According to r²SCAN+rVV10, the band of the O-H stretch of weakly hydrogen-bonded OH bonded to Hf (one mode per cell) at the reacting site before the step O-Hf(C5H5)(OH)2* + H2O → O-Hf(OH)3* + CpH (earlier: HfCp(NMe2)3 binds at O-H and loses NMe2 as HNMe2, then H2O replaces the grafted group's NMe2 with OH, releasing HNMe2 (twice)) on α-cristobalite SiO₂(101) surface with 4.9 single silanol groups per nm² (1.6 nm² cell) (remark: such values missed their lab check in r2SCAN+rVV10; rough for a hydrogen-bonded group) has an anharmonic vibrational frequency in the Morse approximation of 3514 1/cm.
At the r²SCAN+rVV10 level, the band of the O-H stretch of hydrogen-bonded OH bonded to Ga and In (one mode per cell) at the reacting site after the step O-SiH3* + H2O → O-SiH2(OH)* + H2 (earlier: SiH3(NiPr2) binds at O-H and loses NiPr2 as HNiPr2) on amorphous InGaZnO₄ surface with 6.9 OH groups per nm² (1.2 nm² cell) (remark: such values missed their lab check in r2SCAN+rVV10; one small patch, and a learned potential made the glass; the product may have lower forms; rough for a hydrogen-bonded group) shows an anharmonic vibrational frequency in the Morse approximation of 2928 1/cm.
According to r²SCAN+rVV10, the band of the symmetric N-H stretch of weakly hydrogen-bonded NH2 bonded to Si (3 modes per cell) at the reacting site before the step N-H* + Si(nPr)(OMe)3 → N-Si(nPr)(OMe)2* + MeOH on β-Si₃N₄(0001) with NH₂ and NH coverages of 6.0 and 6.0 nm⁻² (1.5 nm² cell) (remark: such values missed their lab check in r2SCAN+rVV10; rough for a hydrogen-bonded group) has an anharmonic vibrational frequency in the Morse approximation of 3339 1/cm.
According to r²SCAN+rVV10, the band of the S-H stretch of hydrogen-bonded SH2 bonded to Zn (the higher in wavenumber of 2 such; one mode per cell) at the reacting site after the step S-H* + SiMe3(NMe2) → S-SiMe3* + HNMe2 on H₂S/zb-ZnS(110) (one molecule per top-layer Zn, 1/3 dissociated into SH and H) (1.2 nm² cell) (remark: the product may have lower forms; rough for a hydrogen-bonded group) has an anharmonic vibrational frequency in the Morse approximation of 1856 1/cm.
According to r²SCAN+rVV10, the band of the symmetric N-H stretch of hydrogen-bonded NH2 bonded to Al (2 modes per cell) at the reacting site after the step N-H* + N-Hf(NH2)3* → (N)2Hf(NH2)2* + NH3 (earlier: HfCl4 binds at N-H and loses Cl as HCl, then NH3 replaces the grafted group's Cl with NH2, releasing HCl (three times)) on AlN(101̄0) with all Al on-top sites singly occupied by NH₂ and all N on-top sites by H (0.9 nm² cell) (remark: the product may have lower forms; rough for a hydrogen-bonded group) has an anharmonic vibrational frequency in the Morse approximation of 3270 1/cm.
At the r²SCAN+rVV10 level, the band of the O-H stretch of weakly hydrogen-bonded OH bonded to two Al (3 modes per cell) at the reacting site after the step O-H* + HfI4 → O-HfI3* + HI on hydroxylated α-Al₂O₃(0001) surface with 15.3 bridging OH groups per nm² (1.4 nm² cell) (remark: such values missed their lab check in r2SCAN+rVV10; the product may have lower forms; rough for a hydrogen-bonded group) shows an anharmonic vibrational frequency in the Morse approximation of 3544 1/cm.
At the r²SCAN+rVV10 level, the band of the O-H stretch of hydrogen-bonded OH bonded to three Ti (the lower in wavenumber of 2 such; one mode per cell) at the reacting site after the step O-H* + MoO2Cl2 → O-MoO2Cl* + HCl on O-capped TiN(111), 1 ML O at next-layer N sites, H on one O in three (0.9 nm² cell) (remark: such values missed their lab check in r2SCAN+rVV10; an idealized termination; the product may have lower forms; rough for a hydrogen-bonded group) shows an anharmonic vibrational frequency in the Morse approximation of 3186 1/cm.